DFT results

1. V2GaAl2 (C2/c): r²SCAN shear modulus 56.5 GPa, E 145 GPa, Poisson ratio 0.28, density ρ 5.10 g cm⁻³, bulk modulus −V(∂P/∂V) 109 GPa, universal anisotropic index 0.92
2. Al3(PO4)2F3·7H2O (P-1): r²SCAN+rVV10 shear modulus 33.0 GPa, E 83.2 GPa, Poisson ratio 0.26, density ρ 2.41 g cm⁻³, bulk modulus −V(∂P/∂V) 54.8 GPa, universal anisotropic index 0.80